r²SCAN gives Au3Ba on amorphous ZrO2 (remark: a learned potential made the glass) a work function of the parted electrode of 2.31 eV and a unrelaxed work of separation of 1.53 J/m².
r²SCAN gives Al3Sb on amorphous Al2O3 (remark: a learned potential made the glass) a work function of the parted electrode of 4.29 eV and a unrelaxed work of separation of 1.54 J/m².
r²SCAN gives Ti3Hf on amorphous HfO2 (remark: a learned potential made the glass) a work function of the parted electrode of 3.54 eV and a unrelaxed work of separation of 4.09 J/m².
r²SCAN predicts that Tc3Sc on amorphous Al2O3 (remark: a learned potential made the glass) has a work function of the parted electrode of 3.26 eV and a unrelaxed work of separation of 3.19 J/m².
r²SCAN gives Ta$_{3}$Ni deposited on a-ZrO$_{2}$ (remark: a learned potential made the glass) a work function of the parted electrode of 4.07 eV and a unrelaxed work of separation of 3.69 J/m².
r²SCAN gives Ir$_{3}$Y deposited on a-HfO$_{2}$ (remark: a learned potential made the glass) a work function of the parted electrode of 3.12 eV and a unrelaxed work of separation of 3.35 J/m².
r²SCAN predicts that CaPd deposited on a-HfO$_{2}$ (remark: a learned potential made the glass) has a work function of the parted electrode of 2.69 eV and a unrelaxed work of separation of 2.48 J/m².
r²SCAN gives Ru$_{3}$Mn deposited on a-Al$_{2}$O$_{3}$ (remark: a learned potential made the glass) a work function of the parted electrode of 4.49 eV and a unrelaxed work of separation of 1.59 J/m².
r²SCAN predicts that Ir3Ca on amorphous Al2O3 (remark: a learned potential made the glass) has a work function of the parted electrode of 2.51 eV and a unrelaxed work of separation of 1.92 J/m².
r²SCAN gives W3Os on amorphous Al2O3 (remark: a learned potential made the glass) a work function of the parted electrode of 4.37 eV and a unrelaxed work of separation of 2.50 J/m².
r²SCAN gives Ba$_{3}$Ti deposited on a-ZrO$_{2}$ (remark: a learned potential made the glass) a work function of the parted electrode of 2.43 eV.
r²SCAN gives CoSc deposited on a-Al$_{2}$O$_{3}$ (remark: a learned potential made the glass) a work function of the parted electrode of 3.01 eV and a unrelaxed work of separation of 3.36 J/m².
r²SCAN predicts that In$_{3}$Pt deposited on a-Al$_{2}$O$_{3}$ (remark: a learned potential made the glass) has a work function of the parted electrode of 3.98 eV and a unrelaxed work of separation of 0.477 J/m².
r²SCAN predicts that BiNb deposited on a-ZrO$_{2}$ (remark: a learned potential made the glass) has a work function of the parted electrode of 4.16 eV and a unrelaxed work of separation of 0.244 J/m².
r²SCAN gives AuSi$_{3}$ deposited on a-ZrO$_{2}$ (remark: a learned potential made the glass) a work function of the parted electrode of 4.79 eV and a unrelaxed work of separation of 2.11 J/m².
r²SCAN predicts that La$_{3}$Ti deposited on a-ZrO$_{2}$ (remark: a learned potential made the glass) has a work function of the parted electrode of 2.84 eV.
r²SCAN predicts that Ni$_{3}$Ir deposited on a-Al$_{2}$O$_{3}$ (remark: a learned potential made the glass) has a work function of the parted electrode of 4.42 eV and a unrelaxed work of separation of 1.65 J/m².
r²SCAN predicts that BiCu deposited on a-ZrO$_{2}$ (remark: a learned potential made the glass) has a work function of the parted electrode of 4.14 eV and a unrelaxed work of separation of 0.228 J/m².
r²SCAN predicts that MgSi on amorphous HfO2 (remark: a learned potential made the glass) has a work function of the parted electrode of 3.51 eV and a unrelaxed work of separation of 2.45 J/m².
r²SCAN gives PtSc on amorphous ZrO2 (remark: a learned potential made the glass) a work function of the parted electrode of 3.21 eV and a unrelaxed work of separation of 3.24 J/m².
r²SCAN gives ZrSi deposited on a-HfO$_{2}$ (remark: a learned potential made the glass) a work function of the parted electrode of 3.42 eV and a unrelaxed work of separation of 2.13 J/m².
r²SCAN predicts that Hf3Cr on amorphous HfSiO4 (remark: a learned potential made the glass) has a work function of the parted electrode of 3.46 eV and a unrelaxed work of separation of 2.56 J/m².
r²SCAN gives Re$_{3}$Lu deposited on a-HfO$_{2}$ (remark: a learned potential made the glass) a work function of the parted electrode of 3.06 eV and a unrelaxed work of separation of 3.28 J/m².
r²SCAN gives WZn deposited on a-HfO$_{2}$ (remark: a learned potential made the glass) a work function of the parted electrode of 4.08 eV and a unrelaxed work of separation of 1.28 J/m².
r²SCAN predicts that CuTi on amorphous ZrO2 (remark: a learned potential made the glass) has a work function of the parted electrode of 3.60 eV and a unrelaxed work of separation of 3.79 J/m².
r²SCAN gives CaRu on amorphous Al2O3 (remark: a learned potential made the glass) a work function of the parted electrode of 2.71 eV and a unrelaxed work of separation of 2.08 J/m².
r²SCAN gives GaNi deposited on a-ZrO$_{2}$ (remark: a learned potential made the glass) a work function of the parted electrode of 4.37 eV and a unrelaxed work of separation of 0.976 J/m².
r²SCAN predicts that Nb$_{3}$Zr deposited on a-HfO$_{2}$ (remark: a learned potential made the glass) has a work function of the parted electrode of 3.65 eV and a unrelaxed work of separation of 3.15 J/m².
r²SCAN predicts that BaZr deposited on a-Al$_{2}$O$_{3}$ (remark: a learned potential made the glass) has a work function of the parted electrode of 2.29 eV and a unrelaxed work of separation of 2.34 J/m².
r²SCAN gives Ir$_{3}$Zn deposited on a-HfO$_{2}$ (remark: a learned potential made the glass) a work function of the parted electrode of 4.52 eV and a unrelaxed work of separation of 1.89 J/m².
r²SCAN predicts that Hf3Sb on amorphous ZrO2 (remark: a learned potential made the glass) has a work function of the parted electrode of 3.51 eV and a unrelaxed work of separation of 2.82 J/m².
r²SCAN predicts that NiPt deposited on a-HfO$_{2}$ (remark: a learned potential made the glass) has a work function of the parted electrode of 4.74 eV and a unrelaxed work of separation of 1.84 J/m².